## K₂NiTe₄ in I4/m
HSE06 results
calculated energy gap: 0.62 eV

## scandium thiophosphate in P1̄
HSE06 results
calculated energy gap: 2.73 eV

## TlSbO₃ in R3̄
G0W0 with spin-orbit coupling results
calculated energy gap: 4.44 eV

## wurtzite magnesium telluride
DD-RSH-CAM with spin-orbit coupling results
calculated energy gap: 3.79 eV
observed: band gap 3.49 eV (β, wurtzite, direct)

## LiSi₂P₅ in C2/m
r2SCAN+rVV10 results
calculated energy gap: 1.41 eV

## Mg₆SbPN₂ in P4/mmm
HSE06 results
calculated energy gap: 1.90 eV

## CuZnAl₃Sb₄ in P4̄2m
HSE06 results
calculated energy gap: 0.00 eV

## LiBaIrH₆ in F4̄3m
HSE06 results
calculated energy gap: 3.88 eV

## ZnGaTeCl3 in C2/m
HSE06 results
calculated energy gap: 3.14 eV

## Na2SiO3 in Cmc21
DD-r2SCANH results
calculated energy gap: 8.41 eV

## KGe5As5P2 in P21/c
HSE06 results
calculated energy gap: 1.49 eV

## La₃AlO₆ in Cmc2₁
HSE06 results
calculated energy gap: 5.80 eV